Computed values

Experimentally, PaO2 (Fm-3m) has a density of 10.472 g/cm³ (fcc). Within GGA-PBE, fluorite protactinium dioxide is found to have a D_calc of 10.77 g cm⁻³, a cohesive energy per atom of 7.95 eV/atom and a N(E_F) of 0.94 per eV per atom.
Within r²SCAN+U, TcCoO4 (space group C2/m) is found to have a D_calc of 5.85 g cm⁻³ and an energy relative to competing phases of 41 meV/atom.